r2SCAN meta-GGA predicts that a (001)-oriented surface of Mn-Al compound MnAl3 [I4/mmm] (outermost layer MnAl, subsurface 2 Al) has a workfunction of 4.45 eV.
r2SCAN meta-GGA predicts that a (010)-oriented surface of titanium manganese silicide Ti6Mn5Si [Pmmn] (outermost layer 6 Ti, subsurface Mn5Si) has a workfunction of 3.73 eV.
r2SCAN meta-GGA predicts that Cu2GeSe3(001) surface [Cc] (outermost layer 3 Se, subsurface Ge) has a workfunction of 5.91 eV.
r2SCAN+rVV10 gives a (10-10)-oriented surface of praseodymium titanium antimonide Pr3TiSb5 [P63/mcm] (outermost layer Pr, subsurface Sb) a workfunction of 3.53 eV.
r2SCAN meta-GGA predicts that a (100)-oriented surface of lanthanum niobium oxide La3Nb8O24 [C2/m] (outermost layer 2 O, subsurface Nb2O2) has a workfunction of 5.22 eV.
r2SCAN meta-GGA gives the (001) surface of Ba4InIr3O12 [C2/m] (ending in half a plane of In over O) a workfunction of 4.58 eV.
r2SCAN meta-GGA predicts that a (001)-oriented surface of calcium platinum germanide Ca2Pt2Ge [C2/c] (outermost layer Ca, subsurface 2 Pt) has a workfunction of 2.40 eV.
r2SCAN meta-GGA predicts that the (210) surface of RbOs2O6 [Fd-3m] (ending in Os2O2 over O) has a workfunction of 5.29 eV.